Calculated properties

## ScGe2TaO8 (space group I-4, tetragonal), substitutional Nb on the Ta site, 1 in 4
SOGGA results
remark: doubtful: it includes the strain energy of another functional's geometry
substitution energy E_sub: 0.62 eV

## SrMg4Ga2(100) (space group Cmmm, orthorhombic), 4.5 Å film
PBEsol results
computed band gap: 0.00 eV

## RuCo2PtAl4 (space group R-3m, rhombohedral)
LDA results
near-Fermi-level density of states (DOS, window half-width ≈ 0.4 eV): 0.445 states/eV per atom

## CuBSSe(010) (space group Cc, monoclinic), 7.2 Å film
HISS results
E_vac − E_CBM: 3.53 eV

## ordered CdS0.75Te0.25 (space group Cm, monoclinic)
GW (G₀W₀@HSE06) results
computed band gap: 0.92 eV

## LaRh2P2 (space group Fmmm), Te substituting for P (4-fold site), 1 in 12
r²SCAN results
near-Fermi-level density of states (DOS, window half-width ≈ 0.4 eV): 0.425 states/eV per atom

## ScCu9Al2 (space group C2/m, monoclinic), neutral Cu vacancy (6-fold site), 36-atom cell
r²SCAN results
near-Fermi-level density of states (DOS, window half-width ≈ 0.4 eV): 0.422 states/eV per atom

## Mo4CoGaSe7S (space group R3m, rhombohedral)
PBEsol+DMFT results
long-time d-shell moment in the paramagnet (maximum over sites): 1.596 Bohr magnetons
largest instantaneous d-shell magnetic moment: 1.864 Bohr magnetons

## cubic CuRh2O4, substitutional S on the O site, 1 in 16
N12 results
net spin magnetic moment per cell: 2.482 Bohr magnetons
largest atomic spin magnetic moment: 0.201 Bohr magnetons

## caesium hexachloroosmate(111) (space group Fm-3m, cubic), 11.7 Å film
PBEsol+SOC results
IP: 5.07 eV

## Ti2WNi (space group Fm-3m, cubic), neutral Ti vacancy, 32-atom cell, from the pure elements
r²SCAN results
formation energy E_f: 4.20 eV

## Ru3Co2Ni2(010) (space group Cm, monoclinic), 5.1 Å film
PBEsol results
computed band gap: 0.00 eV

## RuRh2Pt6 (space group C2/m)
r²SCAN results
near-Fermi-level density of states (DOS, window half-width ≈ 0.2 eV): 1.527 states/eV per atom

## Rh2Ge, (100) film, about 11 Å thick, with Co for the outermost Rh
r²SCAN results
remark: doubtful
E_vac − E_F: 4.35 eV

## Li3AgCu2P2S8 (space group C2, monoclinic)
HSE06 results
computed band gap: 3.11 eV

## Li5CuSb2S8 (space group P1, triclinic)
PET-OMAD-S (machine-learned potential) results
K_0: 35 GPa

## Pd5HgAs (space group P4/mmm, tetragonal)
PBEsol+DMFT results
long-time d-shell moment in the paramagnet (maximum over sites): 0.015 Bohr magnetons
largest instantaneous d-shell magnetic moment: 0.671 Bohr magnetons

## CuAl7 (space group Fm-3m, cubic), neutral Cu-on-Al antisite (next to 10 Al and 2 Cu), 64-atom cell
SG4 results
near-Fermi-level density of states (DOS, window half-width ≈ 0.4 eV): 0.384 states/eV per atom

## NaGeSb(10-10) (space group P63mc, hexagonal), 7.0 Å film
MS-PBEl results
remark: doubtful: it includes the strain energy of another functional's geometry
surface energy: 0.55 J m-2

## Y2Cu2O5(010) (space group C2/m, monoclinic), 7.8 Å film
SevenNet-0 (machine-learned potential) results
surface energy: 1.00 J m-2

## In6Ga2P2As5Te (space group Cm, monoclinic), close pair
r2SCAN+D4+SOC results
remark: doubtful: it includes the strain energy of another functional's geometry
E(pair) − E(isolated defects): 0.312 eV

## GaAl4P4As (space group Cm, monoclinic), neutral P vacancy (site 1 of 4), 30-atom cell, from the pure elements
LDA results
remark: doubtful
formation energy E_f: 4.25 eV

## CaZnAl (space group C2/m), Cd substituting for Zn, 1 in 12
r²SCAN results
substitution energy E_sub: 0.08 eV

## Na2PtTe2 (space group Cmc21, orthorhombic)
r²SCAN results
a-axis lattice constant: 3.939 Å
b-axis length: 11.50 Å
unit cell dimension c: 12.13 Å
crystal density: 5.998 g/cm3
average nearest-neighbor distance: 2.840 Å
shortest interatomic distance: 2.649 Å